First-principles data

HISS gives the V_O + 2H defect close to the a-SiO₂/1L-MoS₂ interface (1.8 angstroms inside the SiO₂ (amorphous) from interface 1) (remark: one site in one model; not checked against measurements) a passivation reaction energy (negative if exothermic) exchanging atoms with H2 molecules (Fermi level at mid-gap of monolayer MoS2) of -1.77 eV.